DFT results

PBEsol gives AlGaMg (Imma, No. 74) a density of states within about 0.2 eV of the Fermi level of 0.376 states/eV per atom, a Drude plasma energy (mean over directions) of 8.604 eV and a resistivity times mean free path, ρλ (mean over directions) of 8.199 10⁻¹⁶ Ω m².
r2SCAN-L gives Y3MgC (Pm-3m, No. 221) (+3% axial strain in the [110] direction) a volume of 24.9 Å³ per atom.
rev-vdW-DF2 predicts that AlZnIr2 (P4/mmm, No. 123) has an elastic Debye temperature of 383.0 K.
r2SCAN predicts that Al2Ru3Si (P4/mmm, No. 123) has a lowest optical phonon at the zone centre (negative if imaginary) of 106.6 cm⁻¹.
HSE06 gives TlK2Cl3 (Immm, No. 71) a calculated smallest direct gap of 4.950 eV.
rVV10 gives SnGeAs2 (Cm, No. 8) a volume of 26.9 Å³ per atom.
r2SCAN predicts that Al5PSb4 (R3m, No. 160) (remark: without LO-TO splitting) has a highest zone-center phonon of 422 cm⁻¹.
r2SCAN predicts that Ga4Mo2Ti5Hf (C2/m, No. 12) has a mean distance from Ti to its 14 nearest neighbours of 2.944 Å and a mean distance from Hf to its 14 nearest neighbours of 2.934 Å.